Compound	Case	Theory	Remark	Stable charge state q at EF = EV (amorphous InGaZnO4) [e]
N on O's site near the interface of amorphous Al2O3 on amorphous InGaZnO4	0.2 Å into the amorphous InGaZnO4 from interface 1	r²SCAN	one site in one model; shallow levels aren't counted; includes a wider rearrangement of the stack; its depth differs with its charge	5